Formula  Symmetry  System  Theory  Remark  Result  experiment
Mg5Zn3O8  I4/mmm  Al substituting for Mg (site 2 of 2), 1 in 10  PBEsol+U  doubtful  net spin magnetization integrated over the cell 0.001 Bohr magnetons; maximum spin magnetic moment on a single atom 0.000 Bohr magnetons  -
RhPtNiGa  F-43m  Ru at the Pt position, 1 out of 8  PBEsol  -  substitution energy 0.76 eV  -
ordered K₁.₂₅Li₀.₇₅O  P-43m  -  PBEsol+D3(BJ)  doubtful: it includes the strain energy of another functional's geometry  ΔHf -1.17 eV per atom  -
NiAl₃ (nickel trialuminide)  Pnma  -  r²SCAN  -  length of lattice vector a 6.612 Å; b-axis length 7.279 Å; unit cell dimension c 4.761 Å  a = 6.61 Å (ε, oP16, on the paper's own axes)
MgYAlGe₂  P3m1  Li at the Mg position, doped with 11.1% lithium  r²SCAN  -  length of lattice vector a 4.251 Å; unit cell dimension c 6.919 Å; mean dopant–neighbour distance over the 7 closest atoms 2.747 Å; relative variation of the volume per atom -0.465 %  -
MnCo₄Ni₄  I4/mmm  -  PET-OMat-S (machine-learned potential)  -  frequency of the lowest Γ-point optical mode (negative values denote imaginary frequencies) 164.9 1/cm  -
LiAlSe₂ (lithium aluminum selenide)  I-42d  (1 1 0) surface plane, 8.3 Å thin film  HSE06  -  E_surf 0.50 J/m2  -
K₆O₂Se(11-20)  P-31m  6.9 Å thin film  MACE-MPA-0 (machine-learned potential)  -  E_surf 0.20 J/m2  -